orthorhombic AuCs$_{2}$As (Cmcm, orthorhombic) was studied in PBEsol, where its B$_{0}$ equals 18 GPa.
The neutral O vacancy (site 3 of 4) in monoclinic CuI$_{2}$O$_{6}$ (P2$_{1}$/m, monoclinic) (supercell size: 36 atoms) was studied in DD-RSH-CAM (remark: doubtful), where its computed largest energy gap near the Fermi level equals 3.644 eV.
Within SevenNet-0 (machine-learned potential), a (001)-oriented surface of tetragonal NiIr (I4$_{1}$/amd, tetragonal) (11.2-Å-thick slab) is found to have a γ$_{surf}$ of 2.36 J/m².
The (0001) surface of Sr2PtSn6 (P-3m1) (12.0 Å film) was studied in r2SCAN+SOC (remark: doubtful: it includes the strain energy of another functional's geometry), where its γ$_{surf}$ equals 0.67 J/m².
Within r²SCAN, a (110)-oriented surface of tetragonal BiNiO$_{4}$ (I4$_{1}$md, tetragonal) (4.7-Å-thick slab) is found to have a mean nearest-neighbour (NN) spacing of 1.894 Å, a slab thickness between the outermost nuclei of 4.202 Å and a shortest interatomic distance d$_{min}$ of 1.818 Å.
A Co atom occupying a Fe lattice site (site 2 of 3) in monoclinic NiFe$_{5}$Hf$_{6}$ (C2/m, monoclinic) (1 of 10 replaced) was studied in r²SCAN (remark: doubtful: the cells may be in different spin or electronic states, so their differences needn't come from the stated change), where its average DOS within approximately ±0.4 eV of the Fermi level equals 0.562 states/eV per atom and its total spin moment per cell equals 5.803 μB.
BaInAs (Pnma) was studied in PBEsol, where its average DOS within approximately ±0.4 eV of the Fermi level equals 0.230 states/eV per atom.
monoclinic NiRhPd$_{3}$ (Cm, monoclinic) was studied in r²SCAN, where its average volume per atom equals 14.1 Å^3/atom.